La5Sc4Ga4 [I4/m] by r²SCAN => nearest-neighbour Sc–Ga distance 2.88 angstrom, nearest-neighbour La–Ga distance 3.30 angstrom
monoclinic Cs₂CaPaS₄ [P2/m, no. 10] by r²SCAN+rVV10 => nearest-neighbour Pa–S distance 2.71 angstrom, nearest-neighbour Ca–S distance 2.86 angstrom, nearest-neighbour Cs–S distance 3.43 angstrom
Ti3CO2 [Fddd] by r²SCAN => nearest-neighbour Ti–C distance 2.06 angstrom, nearest-neighbour Ti–O distance 2.15 angstrom
NbWMoMn [F-43m] by r²SCAN => nearest-neighbour Nb–Mn distance 2.69 angstrom, nearest-neighbour Nb–Mo distance 2.69 angstrom, nearest-neighbour W–Mo distance 2.69 angstrom
triclinic C₁₈H₂₀CuN₆O₁₀ [P-1, no. 2] by r²SCAN+rVV10 => nearest-neighbour O–H distance 1.06 angstrom, nearest-neighbour C–H distance 1.08 angstrom, nearest-neighbour C–O distance 1.22 angstrom, nearest-neighbour C–N distance 1.32 angstrom, nearest-neighbour Cu–O distance 1.94 angstrom
rhombohedral Sc₂SeBr₂ [R-3m, no. 166] by r²SCAN+rVV10 => nearest-neighbour Sc–Se distance 2.65 angstrom, nearest-neighbour Sc–Br distance 2.78 angstrom
tetragonal La₃Ru₂Ag [P4/mmm, no. 123] by r²SCAN => nearest-neighbour La–Ru distance 3.00 angstrom, nearest-neighbour La–Ag distance 3.36 angstrom
cubic Ca₆YTe₈ [Fm-3m, no. 225] by r²SCAN+rVV10 => nearest-neighbour Y–Te distance 3.10 angstrom, nearest-neighbour Ca–Te distance 3.15 angstrom